Within DD-PBE0 on HSE06 geometries, a complex of a silicon-on-carbon antisite defect and a substitutional magnesium impurity at the silicon site in 4H-SiC (4H polytype, charge +3, spin 1/2, on the quasi-cubic site of C and the quasi-cubic site of Si, about Cs symmetry, nucleus: Si with 4 C at 1.82 to 1.97 Å, 1 Mg at 2.39 Å and 3 Si at 2.45 to 2.49 Å, part of the defect, 4.29 Å from the atom with the most spin) (remark: the isotropic part lacks core polarization) is found to have an isotropic hyperfine interaction with the ²⁹Si nucleus of 3.09 MHz and an anisotropic ²⁹Si hyperfine constant b (A∥ = a + 2b) of 0.23 MHz.

Within r2SCAN on HSE06 geometries, Pt on Si's site next to Zn on Si's site in diamond cubic Si in Fd-3m (charge -1, spin 1/2, about Cs symmetry, nucleus: Si with 1 Pt at 2.32 Å and 3 Si at 2.35 to 2.39 Å, 2.32 Å from the atom with the most spin, mean of 2 alike) (remark: sensitive to the k-mesh; rough, as it's sensitive to the k-mesh; the isotropic part lacks core polarization) is found to have an isotropic hyperfine interaction with the ²⁹Si nucleus of -21.6 MHz and an anisotropic ²⁹Si hyperfine constant b (A∥ = a + 2b) of -5.08 MHz.

Within PBEsol on HSE06 geometries, a complex of a silicon-on-nitrogen antisite defect and a substitutional oxygen impurity at the nitrogen site in β-Si₃N₄ (charge -1, spin 1/2, on the N site with 3 Si at a mean 1.74 Å and the N site with 3 Si at a mean 1.74 Å, about C1 symmetry, nucleus: Si with 1 O at 1.66 Å, 2 N at 1.73 to 1.75 Å and 1 Si at 2.17 Å, 3.22 Å from the atom with the most spin) (remark: the isotropic part lacks core polarization) is found to have an isotropic hyperfine interaction with the ²⁹Si nucleus of -32.7 MHz and an anisotropic ²⁹Si hyperfine constant b (A∥ = a + 2b) of -3.44 MHz.

A substitutional manganese impurity at the silicon site in Si₂N₂O in Cmc2₁, No. 36 (charge 0, spin 3/2, about C1 symmetry, nucleus: Si with 1 O at 1.62 Å and 3 N at 1.72 to 1.73 Å, 3.13 Å from the atom with the most spin) was studied in PBEsol on HSE06 geometries (remark: the isotropic part lacks core polarization), where its isotropic hyperfine interaction with the ²⁹Si nucleus equals -10.0 MHz and its anisotropic ²⁹Si hyperfine constant b (A∥ = a + 2b) equals -0.91 MHz.

Within DD-PBE0 on HSE06 geometries, a complex of a substitutional titanium impurity at the hafnium site and a substitutional fluorine impurity at the oxygen site in zircon-type HfSiO₄ (charge -1, spin 1, about Cs symmetry, nucleus: Si with 4 O at 1.60 to 1.63 Å, 3.51 Å from the atom with the most spin) (remark: the isotropic part lacks core polarization) is found to have an isotropic hyperfine interaction with the ²⁹Si nucleus of -3.30 MHz and an anisotropic ²⁹Si hyperfine constant b (A∥ = a + 2b) of -0.37 MHz.

Within r2SCAN on HSE06 geometries, a substitutional cobalt impurity at the silicon site in zincblende Si₀.₅Ge₀.₅ in F4̄3m, No. 216 (an ordered alloy, charge -2, spin 3/2, about Td symmetry, nucleus: Si with 4 Ge at 2.39 to 2.40 Å, 7.86 Å from the atom with the most spin, mean of 12 alike) (remark: the isotropic part lacks core polarization) is found to have an isotropic hyperfine interaction with the ²⁹Si nucleus of -2.39 MHz and an anisotropic ²⁹Si hyperfine constant b (A∥ = a + 2b) of -0.33 MHz.

A complex of a substitutional silicon dopant and a substitutional sulfur dopant in diamond (C) (charge -1, spin 1/2, about Cs symmetry, nucleus: Si with 3 C at 1.72 to 1.73 Å and 1 S at 1.93 Å, part of the defect, 2.73 Å from the atom with the most spin) was studied in HSE06 (remark: the isotropic part lacks core polarization), where its isotropic hyperfine interaction with the ²⁹Si nucleus equals -31.9 MHz and its anisotropic ²⁹Si hyperfine constant b (A∥ = a + 2b) equals -1.25 MHz.

Within DD-PBE0 on HSE06 geometries, a complex of copper at an interstitial site and a substitutional gallium impurity at the silicon site in alpha-quartz SiO₂ (charge +1, spin 1/2, about C1 symmetry, nucleus: Si with 4 O at 1.59 to 1.64 Å, 2.82 Å from the atom with the most spin) (remark: the isotropic part lacks core polarization) is found to have an isotropic hyperfine interaction with the ²⁹Si nucleus of 1.72 MHz and an anisotropic ²⁹Si hyperfine constant b (A∥ = a + 2b) of 0.50 MHz.